First-principles data

[rev-vdW-DF2] clean monoclinic ZrO2(001), ordered monolayer of the phosphonic acid C10H6F17O3P (R-PO(OH)2 → RPO3H* + H*, R = 1H,1H,2H,2H-perfluorodecyl, H* on a surface anion), surface density 3.73 molecules per nm², 1 in each cell (remark: not checked against measurements; the surface may rebuild to a lower form): energy of reaction per attached molecule starting from the unfunctionalised substrate and the gas (negative if downhill) = -3.94 eV, energy change per unit area on reaction of the gas with the uncoated surface (negative if energy is released) = -14.7 eV/nm²
[r²SCAN+rVV10] a single Ru adatom on Ti(0001) under 3% of biaxial tension (remark: not checked against measurements): E_exch, barrier for swapping with a top-layer atom = 0.856 eV
[PBEsol on HSE06 geometries] tetragonal SrTiO3 (space group I4/mcm), Cr on Ti's site, charge 0, spin 1, about C1 symmetry, nucleus: O with 1 Ti at 1.89 Å, 1 Cr at 1.97 Å and 2 Sr at 2.69 to 2.70 Å, 1.97 Å from the atom with the most spin (remark: some of the distortion may be the host's own): ¹⁷O isotropic hyperfine coupling constant = 2.03 MHz, ¹⁷O anisotropic HFCC A_aniso (A∥ = A_iso + 2A_aniso) = 1.47 MHz, ¹⁷O quadrupole coupling constant = -2.28 MHz, Voronoi spin population of the atom = 0.029 electrons
[r²SCAN] polar Pca2₁ Hf0.5Zr0.5O2 containing Ca on 6.25% of cation sites together with compensating O-site vacancies on 3.12% of O sites, (111) film, +2% biaxial strain, Hf15Zr15Ca2O62 SQS cell, homogeneous polarization switching with polar and spacer layers interchanged (remark: the same calculation in r2SCAN+rVV10 missed its lab check; real films switch at far lower fields): theoretical intrinsic coercivity from the steepest slope of the polarization-reversal path, forward = 5.5 MV/cm, theoretical intrinsic coercivity from the steepest slope of the polarization-reversal path, backward = 3.1 MV/cm